Simulation summary

At the LDA level, Ag₂MgSiS₄ in P4̄2m, No. 111 shows a ΔE_f of -0.72 eV atom⁻¹.

At the HSE06 level, GaAl₅ in C2, No. 5 shows a ΔE_f of 0.19 eV atom⁻¹.

At the PBEsol level, MgSrO₂ in P4/nmm, No. 129 shows a ΔE_f of -2.68 eV atom⁻¹.

According to SevenNet-0 (machine-learned potential), Al₅P₃BiSb in R3m, No. 160 has a ΔE_f of -0.33 eV atom⁻¹.

At the PET-MAD-S 1.6 (machine-learned potential) level, ordered Ga₀.₂Al₀.₈P in Imm2, No. 44 shows a ΔE_f of -0.69 eV atom⁻¹.

According to HSE06, Al₃AgY₃Si₂ in P6̄2m, No. 189 has a ΔE_f of -0.66 eV atom⁻¹.

At the PBEsol level, MgPtV₆ in Pm3̄, No. 200 shows a ΔE_f of -0.04 eV atom⁻¹.

At the MS0 level, Al₃InN₂P₂ in P3m1, No. 156 shows a ΔE_f of -0.54 eV atom⁻¹.

According to PET-OMAD-S (machine-learned potential), PtPdGe4 in P4/mmm has a ΔE_f of -0.32 eV atom⁻¹.

At the LDA level, Mo₅Si in Cmmm, No. 65 (remark: doubtful: it includes the strain energy of another functional's geometry) shows a ΔE_f of -0.07 eV atom⁻¹.

At the MACE-MPA-0 (machine-learned potential) level, Al₃BAs₃Sb in P3m1, No. 156 shows a ΔE_f of -0.08 eV atom⁻¹.

According to r2SCAN+D3(BJ), AlGa₅P₂As₄ in R3, No. 146 (remark: doubtful: it includes the strain energy of another functional's geometry) has a ΔE_f of -0.48 eV atom⁻¹.